Computed values

| Crystal | Space group | Case | Method | Remark | Result |
|---|---|---|---|---|---|
| LaLiCdAs2 | P3m1 | +1.5% biaxial strain in the (0001) plane | DFT (r2SCAN) | - | volume 24.5 A^3/atom |
| Ga2AsBi | I-42d, no. 122 | - | DFT-PBEsol | - | minimum optical phonon frequency ω_min at the Γ point (imaginary modes negative) 43.91 cm-1 |
| Ta3W3Ti2 | Immm, no. 71 | under 4 GPa | hybrid DFT (HSE06) | - | calculated band gap 0.00 eV |
| SrCo2SiGe | I4mm, no. 107 | - | MACE-MPA-0 (machine-learned potential) | - | shear modulus (VRH average) 41.78 GPa; E_VRH 101.7 GPa; C11 149.6 GPa; C12 38.01 GPa; C13 42.77 GPa; C33 55.18 GPa |
| Ga6NP4As | P3m1, no. 156 | - | SevenNet-l3i5 (machine-learned potential) | without LO-TO splitting | highest phonon wavenumber at q = 0 (without LO–TO splitting) 474 cm-1 |
| PrAgAl3 | I4mm, no. 107 | - | DFT-PBEsol | - | unit cell dimension a 4.256 Å; mass per unit volume 5.466 g/cc; average distance from each atom to its closest neighbor 2.653 Å; shortest Pr–X distance (X in the first shell) 3.170 Å; d_max from Pr to its first coordination shell 3.610 Å |
| Mn8O | Fm-3m, no. 225 | - | DFT (LDA) | doubtful: the cell isn't fully relaxed | near-Fermi-level density of states (DOS, window half-width ≈ 0.2 eV) 0.991 states/eV per atom; spin polarization P close to the Fermi level 28.65 %; largest single-site spin moment (m_max) 1.125 μ_B |
| Ag3Cu4 | I4/mmm, no. 139 | -1% equibiaxial strain in (001) | DFT (r2SCAN) | - | volume 14.0 A^3/atom |
| KHSO3 | P-1 | on the lattice of KHSeO3 | DFT (r2SCAN) | - | electron band mass 1.46 m_e |
| V4Mo3Rh | P4/mmm | - | DFT (LDA) | - | near-Fermi-level density of states (DOS, window half-width ≈ 0.2 eV) 0.910 states/eV per atom |
| Sc5P4S | I4/mmm, no. 139 | - | hybrid DFT (HSE06) | - | calculated band gap 0.00 eV |
| CuBGeS4 | I-4, no. 82 | - | MS0 | - | electron band mass 0.37 m_e |
| C6H8FNTe2 | P4_1, no. 76 | - | r2SCAN+D3(BJ) | doubtful | electron band mass 1.74 m_e |
| TiSe | Pnma, no. 62 | -1.2% equibiaxial strain in (001) | GAM | - | calculated band gap 0.00 eV |
| ZrMn6GaGe5 | P-6m2 | - | DFT-PBEsol | - | near-Fermi-level density of states (DOS, window half-width ≈ 0.4 eV) 0.630 states/eV per atom; spin polarization P close to the Fermi level 25.47 %; largest single-site spin moment (m_max) 1.999 μ_B |
| tetragonal WO3 | P4/ncc, no. 130 | +1.5% axial strain in the [001] direction | DFT-PBEsol | - | lowest photon energy hν with α ≥ 10 μm⁻¹ 1.927 eV |